MgTi2Rh2Sn2 (space group I-42d), gap: G0W0, wavelength: 589, thickness: 30 | G₀W₀@r2SCAN | calculated G₀W₀ quasiparticle gap to which the spectrum is aligned 1.01 eV
KBa$_3$SnSb (space group Pmc2$_1$), gap: G0W0, wavelength: 1064, thickness: 500 | G₀W₀@r2SCAN | calculated G₀W₀ quasiparticle gap to which the spectrum is aligned 0.77 eV | calculated G₀W₀ quasiparticle band gap 0.77 eV